DFT results

Compound  Space group  Method  Remark  Result
CrCo4  I4/m  r2SCAN meta-GGA  doubtful  density of states within about 0.2 eV of the Fermi level 1.026 states/eV per atom; spin polarisation near the Fermi level -60.23 %; largest spin moment on one atom 2.568 μB
Mn2VB4  P1  SevenNet-0 (machine-learned potential)  -  energy of formation -0.60 eV/atom